RbNdMo2O8 (Pbcn), F on O's site, site 8d at 0.23 0.41 0.68 | r2SCAN with HSE06 band edges | PL band width W(300 K) for hole capture by the 0 state 0.71 eV
La3Au3Bi4 (I-43d), hydrogen interstitial | r2SCAN+rVV10 with HSE06 band edges (remark: further charges may be stable) | (+/-) defect level above the top of the valence band 0.68 eV | (+/-) defect level below the bottom of the conduction band 0.09 eV
ordered Sn0.5Ge0.5O2 (Cmmm), aluminum atom occupying a germanium lattice site, optimal growth conditions for forming the defect | r2SCAN with HSE06 band edges (remark: further charges may be stable) | ΔEf(q = +1) with the Fermi energy at the VBM 2.32 eV | ΔEf(q = 0) with the Fermi energy at the VBM 1.51 eV | ΔEf(q = -1) with the Fermi energy at the VBM 2.42 eV
NdPt2B (10-10) surface (P6222), terminated by a half-occupied layer of NdB over 2 Pt | r2SCAN | surface relaxation Δz of the outer Nd atoms (relative to the slab center, outward positive) -0.17 Å | surface relaxation Δz of the outer B atoms (relative to the slab center, outward positive) -0.20 Å